Within DFT (r2SCAN), MgRhF6 (R-3) (remark: without LO-TO splitting) is found to have a highest Γ-point phonon frequency of 630 cm⁻¹.